First-principles data

bare β-Si3N4(0001), C atom (bonded to H, 2 C and Mg) of adsorbed MgCp2 (with a ligand detached from its metal), coverage 0.67 per nm² by r²SCAN on r²SCAN+rVV10 geometries (remark: the surface is metastable, as it has a lower form; partly dissociated, with a bond stretched by over 18%; at best metastable, as a reacted form is lower) => Bader charge of C (ground state) -0.13 e
monoclinic HfO2 [No. 14], substitutional aluminum impurity at the hafnium site next to a substitutional tin impurity at the hafnium site, charge 0, spin 1/2, about C1 symmetry, nucleus: O with 1 Al at 1.85 Å and 2 Hf at 2.04 to 2.13 Å, 2.64 Å from the atom with the most spin by r²SCAN on HSE06 geometries (remark: a lower, rearranged state exists) => quadrupole coupling eQVzz/h of ¹⁷O -0.85 MHz, net spin on the atom (in its Voronoi cell) 0.055 electrons